* Cd2Sn2S3Te (Cm): PBEsol reflectance R at λ = 589 nm 49.21 %, n(589 nm) 3.756, extinction coefficient at 589 nm 2.639, n(193 nm) 1.240, extinction coefficient at 193 nm 1.817
* Cr4Mo3 (C2/m), +2.25% biaxial strain in the (001) plane, other dimensions held: r²SCAN reflectance R at λ = 589 nm 63.99 %, n(589 nm) 4.114, extinction coefficient at 589 nm 4.420, n(193 nm) 0.773, extinction coefficient at 193 nm 2.752
* cubic Ga$_{4}$PBi$_{3}$ (#215), on the lattice of Ga4AsBi3: SCAN reflectance R at λ = 589 nm 41.64 %, n(589 nm) 3.675, extinction coefficient at 589 nm 1.826, n(193 nm) 0.817, extinction coefficient at 193 nm 2.161
* orthorhombic H$_{4}$CrO$_{2}$I$_{2}$ (#53), at 2.5 GPa: rev-vdW-DF2 reflectance R at λ = 589 nm 14.33 %, n(589 nm) 2.209, extinction coefficient at 589 nm 0.129, n(193 nm) 2.196, extinction coefficient at 193 nm 0.972
* stannite Cu2HgSnSe4 (I-42m), +2.4% biaxial strain in the (001) plane: LDA reflectance R at λ = 589 nm 28.68 %, n(589 nm) 2.844, extinction coefficient at 589 nm 1.084, n(193 nm) 1.808, extinction coefficient at 193 nm 2.023
* Sc5IrIn4 (P4/mmm), +1% biaxial strain in the (001) plane: SCAN+rVV10 reflectance R at λ = 589 nm 51.98 %, n(589 nm) 3.325, extinction coefficient at 589 nm 2.998, n(193 nm) 0.814, extinction coefficient at 193 nm 2.294
* tetragonal LiBiO$_{2}$ (#129): r²SCAN+D3(BJ) reflectance R at λ = 589 nm 20.53 %, n(589 nm) 2.448, extinction coefficient at 589 nm 0.658, n(193 nm) 1.970, extinction coefficient at 193 nm 1.517
* NbAg3 (P4/nmm): r²SCAN reflectance R at λ = 589 nm 66.54 %, n(589 nm) 2.079, extinction coefficient at 589 nm 3.921, n(193 nm) 1.040, extinction coefficient at 193 nm 1.770
* Co4AuSn5 (P4/mmm): PBEsol reflectance R at λ = 589 nm 55.30 %, n(193 nm) 1.138
* tetragonal LuCuCoP$_{2}$ (#119): mBEEF reflectance R at λ = 589 nm 45.13 %, n(589 nm) 2.933, extinction coefficient at 589 nm 2.431, n(193 nm) 2.123, extinction coefficient at 193 nm 2.079
* cubic VMo$_{3}$ (#225), at 2.5 GPa: r²SCAN reflectance R at λ = 589 nm 59.67 %, n(589 nm) 3.783, extinction coefficient at 589 nm 3.826, n(193 nm) 0.831, extinction coefficient at 193 nm 3.237
* tetragonal MgTaIr$_{2}$ (#123): optPBE-vdW reflectance R at λ = 589 nm 52.73 %, n(589 nm) 4.373, extinction coefficient at 589 nm 2.852, n(193 nm) 1.483, extinction coefficient at 193 nm 2.436
* BaLaTi2N5 (P4/mmm): BEEF-vdW reflectance R at λ = 589 nm 28.72 %, n(589 nm) 2.938, extinction coefficient at 589 nm 0.990, n(193 nm) 2.036, extinction coefficient at 193 nm 1.236
* cubic ScPd$_{2}$Li (#225), on the lattice of ScPd2Pb: PBEsol reflectance R at λ = 589 nm 47.93 %, n(589 nm) 2.308, extinction coefficient at 589 nm 2.606, n(193 nm) 0.576, extinction coefficient at 193 nm 1.628
* trigonal Ru$_{2}$AgCu$_{5}$ (#156), -1.5% uniaxial strain along [0001]: r²SCAN reflectance R at λ = 589 nm 67.03 %, n(589 nm) 2.449, extinction coefficient at 589 nm 4.221, n(193 nm) 1.052, extinction coefficient at 193 nm 1.866
* monoclinic Ag$_{2}$ZnSnOTe$_{3}$ (#8): PBEsol reflectance R at λ = 589 nm 29.91 %, n(589 nm) 2.999, extinction coefficient at 589 nm 1.059, n(193 nm) 1.429, extinction coefficient at 193 nm 2.083
* trigonal Sn$_{2}$WMoTe$_{8}$ (#156): TASK reflectance R at λ = 589 nm 37.02 %, n(589 nm) 2.978, extinction coefficient at 589 nm 1.757, n(193 nm) 1.218, extinction coefficient at 193 nm 1.980
* rhombohedral Au$_{6}$Al (#148): r²SCAN reflectance R at λ = 589 nm 70.23 %, extinction coefficient at 589 nm 3.411, extinction coefficient at 193 nm 1.512
* tetragonal MoCuAl$_{2}$ (#123): PBEsol reflectance R at λ = 589 nm 48.21 %, n(589 nm) 3.284, extinction coefficient at 589 nm 2.648, n(193 nm) 2.030, extinction coefficient at 193 nm 2.494
* tetragonal W$_{3}$CrO$_{12}$ (#107): EV93 reflectance R at λ = 589 nm 26.86 %, n(589 nm) 2.736, n(193 nm) 1.020, extinction coefficient at 193 nm 1.480
* orthorhombic Cu$_{2}$InBSe$_{4}$ (#39): optPBE-vdW reflectance R at λ = 589 nm 29.10 %, n(589 nm) 2.930, extinction coefficient at 589 nm 1.043, n(193 nm) 1.901, extinction coefficient at 193 nm 1.923
* A7 P (#166), -3% biaxial strain in the (0001) plane, other dimensions held: r²SCAN+rVV10 reflectance R at λ = 589 nm 60.15 %, n(589 nm) 4.693, extinction coefficient at 589 nm 3.834, n(193 nm) 1.476, extinction coefficient at 193 nm 3.345; vs measured: unstrained P (white (yellow), I-43m): refractive index = 2.144
* tetragonal Cd$_{2}$Sn$_{2}$STe$_{3}$ (#99), on the lattice of Pb2Sn2STe3: v2-sregTM reflectance R at λ = 589 nm 46.09 %, n(589 nm) 3.666, n(193 nm) 1.231, extinction coefficient at 193 nm 1.780
* rhombohedral VWTi$_{2}$C$_{4}$ (#166): SCAN reflectance R at λ = 589 nm 43.52 %, n(589 nm) 3.279, extinction coefficient at 589 nm 2.216, n(193 nm) 2.057, extinction coefficient at 193 nm 2.412